Q: What does AM05 give for SrMgInZn (R3m)?
A: The V/N is 27.1 Å^3/atom.

Task: estimate the r2SCAN result for Ca2CuSi (Amm2).
Answer: V/N 24.1 Å^3/atom